LC-ωPBE-D3(BJ)/SMD//B3LYP-D4 gives the oxidation of the Si–Ge bond in the SiGe cluster model Si(GeH₃)(SiH₃)(OH)-GeH₃ by HO₂⁻ in water (multistep oxidation in 1 M etchant with 3 extra explicit solvent waters) (remark: this method missed its lab check) a Gibbs energy of the reactant complex relative to the separated reactants (25 °C) of -13.7 kJ/mol, a Gibbs energy of the first transition state relative to the separated reactants (Si-O forms, 25 °C) of 25.6 kJ/mol, a Gibbs energy of the intermediate relative to the separated reactants (adduct, 25 °C) of 13.6 kJ/mol, a Gibbs energy of the second transition state relative to the separated reactants (Ge-O forms, Si-Ge breaks, O-O breaks and H transfer, 25 °C) of 43.6 kJ/mol and a Gibbs energy of the product complex relative to the separated reactants (25 °C) of -440.5 kJ/mol.

transition-state theory on r²SCAN+rVV10 with PBEsol's prefactor gives a single Ta adatom on the Rh(110) surface (remark: this method missed its lab check on barriers; the adatom is metastable, as it's lower once it enters or rearranges the surface; the slab's magnetism may be an artefact) a rate per path of hopping in the second easiest direction (25 °C) of 2.1e-25 s⁻¹, a rate per path of hopping in the second easiest direction (100 °C) of 5.2e-18 s⁻¹, a rate per path of hopping in the second easiest direction (250 °C) of 1.4e-09 s⁻¹ and a rate per path of hopping in the second easiest direction (400 °C) of 6.5e-05 s⁻¹.

B3LYP-D4/C-PCM predicts that the third transition state in the aqueous cleavage of the Ge-Ge bond of GeH2(OH)-GeH3 (a cluster model of germanium) by F⁻ with NH4⁺ (3 further explicit waters, etchant at 1 mol/L, its parts already together, associative path; at this point: H transfer) has a Ge-Ge distance (bond to the leaving group) of 4.209 Å and a magnitude of the imaginary frequency of 1397 cm-1.

r²SCAN+rVV10//rev-vdW-DF2 gives (CH₃)₃CN-precovered Mo(110) (1.7 (CH₃)₃CN per nm²) with adsorbed HCOO (surface cell area 1.75 nm²) (remark: the same calculation in rev-vdW-DF2 missed its lab check on clean surfaces; the clean surface's cell may differ in width) a change in adsorption energy from the clean surface (positive if weaker) of -0.14 eV.

r2SCAN gives interstitial Au at the perfect 60° dislocation in cubic Si (Fd3̄m, no. 227) (Burgers vector 1/2⟨110⟩, line along ⟨110⟩, glide plane (111), core structure: glide set, with a 5/7 ring and its core atoms paired along the line, one defect per 15.4 Å of line) (remark: not checked against measurements) a transition level above the bulk valence band (+1/0, in the bulk) of 0.68 eV and a transition level above the bulk valence band (0/-1, in the bulk) of 0.70 eV.

r²SCAN+rVV10 predicts that a C atom (in CH2O; bonded to 2 H and O, and to C of the surface) of reacted HCHO (turned into C2H5O (with CH3 from the slab, on Si)) on α-cristobalite SiO₂(101) surface with 2.4 OSi(CH3)3 and 2.4 OH groups per nm² (adsorption density 0.61 nm⁻²) (remark: one of several forms of this termination; other products may be lower) has a bond length C-H of 1.09 Å, a bond length C-O of 1.43 Å, a bond length C-C (to the surface) of 1.51 Å and a height above the adsorbate-free surface's top heavy atom of -1.3 Å.

r2SCAN predicts that an O atom (bonded to 2 In and 2 Zn; 3.21 Å from the defect) at an O vacancy (charge +2; the missing O was bonded to 2 In and 2 Zn; nearest metals In at 2.2 Å, Zn at 2.2 Å, In at 2.4 Å, Zn at 2.5 Å and Zn at 3.2 Å) in In-Zn-O in the amorphous phase (In:Zn at. ratio 1:5) (remark: such values missed their lab check; a learned potential made the glass; the structure isn't a minimum in HSE06) has a quadrupole coupling C_Q of ¹⁷O of 4.67 MHz and a field-gradient asymmetry η of 0.54.

r2SCAN predicts that an O atom (bonded to 2 In and 1 Ga; 3.31 Å from the defect) at an O vacancy with one H 2.2 Å away (charge -1; as H on metal; the missing O was bonded to 4 In; the metals nearest to the vacant site are In at 1.8 Å, In at 2.0 Å, In at 2.4 Å, In at 2.6 Å and In at 3.7 Å) in amorphous phase of In-Ga-Zn-O with 3:1:1 cation stoichiometry (remark: not checked against measurements; a learned potential made the glass; it may ionize in a larger cell; metals trap two of the electrons, and in HSE06 such forms are almost never as stable as charge +1; without the cell's charged background, about 0.2 eV higher per unit of positive charge; with the core hole its sign may differ) has an initial-state O 1s binding-energy shift (relative to its element's mean in the defect-free film) of -0.19 eV and an initial-state O 1s binding-energy shift (relative to the same atom without the defect) of -0.22 eV.

HSE06 on r²SCAN geometries predicts that vacancy-mediated migration of Si in hexagonal zirconium boride ZrB₂ (P6/mmm, no. 191) (substitutional on the Zr site, paired with V_Zr) (remark: not checked against measurements; a hybrid on so coarse a k-mesh is unreliable in a metal; activation energies built on it missed their lab check) has a migration barrier (within the (001) plane) of 4.64 eV and a top of the highest hop in which the guest moves (above the lowest guest-vacancy pair) of 4.64 eV.

r²SCAN+rVV10 predicts that one Cd atom on free-standing monolayer 1T-SnS2 with one S vacancy in the upper face (remark: this method missed its lab check; may not be converged) has an energy relative to the free atom (at the transition state for passing through) of 0.54 eV, an energy relative to bulk Cd (at the transition state for passing through) of 1.87 eV and an energy relative to an adatom on the pristine sheet (at the transition state for passing through) of 0.81 eV.

r²SCAN on HSE06 geometries gives C on O's site next to interstitial Cu in alpha-Al2O3 (R-3c) (charge +1, spin 1, about C1 symmetry, nucleus: Al with 5 O at 1.84 to 2.10 Å and 1 C at 1.97 Å, 1.97 Å from the atom with the most spin) (remark: the isotropic part lacks core polarization) an isotropic ²⁷Al hyperfine coupling a of 11.2 MHz and an axial ²⁷Al hyperfine coupling b (A∥ = a + 2b) of 3.18 MHz.

DD-PBE0 on HSE06 geometries gives the Mg-Cu pair (Mg_Hf–Cuᵢ) in monoclinic HfO₂ (charge 0, spin 1/2, about C1 symmetry, nucleus: O with 1 Cu at 1.91 Å, 2 Hf at 2.07 to 2.16 Å and 1 Mg at 2.14 Å, 1.91 Å from the atom with the most spin) an isotropic ¹⁷O hyperfine coupling a of -43.3 MHz, an axial ¹⁷O hyperfine coupling b (A∥ = a + 2b) of -15.3 MHz, a quadrupole coupling eQVzz/h of ¹⁷O of -3.47 MHz and a net spin on the atom (in its Voronoi cell) of 0.086 electrons.

r2SCAN gives cubic AuAl₂ intermetallic (Fm3̄m, no. 225) (fluorite structure, (001)[110] shear, other stress components relaxed) (remark: past the first instability in r2SCAN) a distance between the Al-Al neighbours that the load stretches most (at 28% shear strain) of 3.424 Å.

PBEsol gives orthorhombic antipolar HfO₂ (space group No. 61, Pbca) containing gadolinium on 12.5% of its cation sites and charge-balancing oxygen vacancies on 3.12% of its O sites (in-plane lattice fixed to the polar phase's (111) plane at 0% biaxial strain, most stable orientation of this phase, one Hf₂₈Gd₄O₆₂ special quasirandom structure) (remark: not checked against measurements; 4f levels left out) a calculated band gap (counting any defect levels) of 3.86 eV.

RPBE predicts that GeTe (R3m) (polar rhombohedral structure, in tension along [10-11], other stresses relaxed) (remark: the same calculation in r2SCAN missed its lab check; the functionals may not fail in the same way) has an ideal tensile strength (first peak of the true stress) of 0.86 GPa.

harmonic transition-state theory on optB88-vdW//rev-vdW-DF2 gives the reaction Al(dmap)Cl* → AlCl* + dmap* on Al-terminated Ni2Al3(10-11) (dmap: 1-dimethylamino-2-propoxide) (remark: the same calculation in rev-vdW-DF2 missed its lab check on barriers; DFT didn't follow the whole path) a log10 of the forward rate constant in s⁻¹ (200 °C) of -0.1, a log10 of the forward rate constant in s⁻¹ (300 °C) of 2.2, a log10 of the forward rate constant in s⁻¹ (400 °C) of 3.8 and a log10 of the backward rate constant in s⁻¹ (300 °C, per site at unit coverages) of 2.0.

ωB97M-V/SMD//B3LYP-D4 gives Int-1 in the solution-phase oxidation of the Ga-P bond in the GaP model Ga(OH)₂(H₂O)-PH₂ by H₂O₂ in water (no further explicit waters, etchant at 1 mol/L, multistep oxidation; at this point: with the bond whole and a new group other than water on the metal) a Ga-P Wiberg bond order (bond to the leaving group) of 0.96, an intrinsic atomic orbital charge on the central Ga of 1.10 e and an intrinsic atomic orbital charge on the leaving P of -0.21 e.

r²SCAN+rVV10 gives the reaction N(surface) + 3/2 Cl2(g) → 3 Cl(surface) + 1/2 N2(g) on formerly bare ZrN(100) after exchanging 2.4 N per nm² for Cl at 3 Cl per N (0.84 nm² surface cell) (remark: not checked against measurements) a mean reaction energy (from zero up to this coverage) of -6.34 eV.

PBE0-D3(BJ) on r²SCAN+rVV10 geometries gives the reaction Nb-O + NH3 → Nb-NH2 + H-O of one molecule with one Nb-O bond in Nb₂O₅ (amorphous) (single reaction site picked for a low TS: breaking bond 1.84 Å, first shell of attacked Nb 5 O, first shell of leaving O 2 Nb, angle at leaving atom 132°) (remark: the same calculation in r2SCAN+rVV10 missed its lab check on reaction energies; a learned potential made the glass; other bonds change too; the search is unsure in glasses with a metal) a reaction energy (from the free gas and the empty glass, negative if favourable) of -1.17 eV.

binary-encounter-Bethe (BEB) theory on Hartree-Fock orbitals with an ωB97M-V threshold gives gaseous CoCl2(NH2) (name: amidodichlorocobalt) (remark: not checked against measurements; Hartree-Fock's electronic state differs from DFT's, so it's rougher) a total electron-impact ionization cross section at 12 eV of 0.337 Å², a total electron-impact ionization cross section at 15 eV of 1.98 Å² and a total electron-impact ionization cross section at 20 eV of 4.48 Å².

ωB97M-V/SMD//B3LYP-D4 gives the aqueous cleavage of the Si-Si bond of SiF3-SiH2PH2 (a cluster model of phosphorus-doped silicon) by F⁻ (microsolvated by 3 extra waters, 1 mol/L etchant, associative route) (remark: this method missed its lab check) a gas-phase electronic part of the Gibbs energy barrier at 25 °C of 82.3 kJ/mol, a continuum solvation part of the Gibbs energy barrier at 25 °C of -11.7 kJ/mol, a zero-point part of the Gibbs energy barrier at 25 °C of -4.0 kJ/mol, a thermal enthalpy part of the Gibbs energy barrier at 25 °C of -3.8 kJ/mol and an entropic (-TΔS) part of the Gibbs energy barrier at 25 °C of 4.8 kJ/mol.

LDA predicts that a Ga₂Te₃ monolayer in the α-In₂Se₃ structural family (in a form that is polar, but stacked as AbBaC, on the polar form's lattice) (remark: not checked against measurements; rough, as the gap is nearly or fully closed; the gap closes away from the polar form, so it's sensitive to the k-mesh; the polar form is unstable) has an energy relative to the polar form of 20.67 meV per 5-atom cell.

DD-r²SCAN gives Cu on the Cd site (CuCd) in zinc-blende CdTe (F4̄3m, no. 216) (M_tot = 1 μ_B at q = 0, M_tot = 0 μ_B at q = -1) a mass-weighted displacement ΔQ between the charge states (0/-1) of 3.09 amu^½ Å and a largest displacement of an atom between the charge states (0/-1) of 0.08 Å.

TASK predicts that O interstitial (O_i) near the interface, o-Hf₀.₅Zr₀.₅O₂(100) on a-SiO₂ (0.1 Å into the orthorhombic Hf0.5Zr0.5O2 from interface 1, bonded to 2 Hf + 1 Zr at charge +1, bonded to 1 Hf + 1 Si + 1 Zr at charge -2) (remark: one site in one model; shallow levels aren't counted; the defect moves or rebonds away from this site) has a stable charge with the Fermi level at the VBM of orthorhombic Hf0.5Zr0.5O2 of 1 e and a stable charge with the Fermi level at the CBM of orthorhombic Hf0.5Zr0.5O2 of -2 e.